Computed values

Formula & System & Functional & Remark & Frequency ν of the softest of the three localized B modes with the host held fixed [cm^-1] & Median of the three boron vibration frequencies in the rigid-lattice approximation [cm^-1] & B local vibrational mode (LVM) frequency, highest of three, host frozen [cm^-1] \\
\hline
B absorbed interstitially just beneath the RuAl(110) surface with Al/Ru termination & 1.3 B atoms/nm², most stable site 2.15 to 4.3 Å deep & rev-vdW-DF2 & - & 584 & 590 & 850 \\
adatom of boron on the Al₃Ti(110) surface terminated by aluminum atoms & 1.4 B atoms/nm², most stable site & rev-vdW-DF2 & - & 312 & 448 & 464 \\
B absorbed interstitially just beneath the NiSi(010) surface with Ni/Si termination & axes b < a < c, 1.7 B atoms/nm², most stable site up to 2.15 Å deep & rev-vdW-DF2 & a host atom moved far off its site; metastable, as a structure with a displaced host atom lies over 1 eV lower & 491 & 540 & 581 \\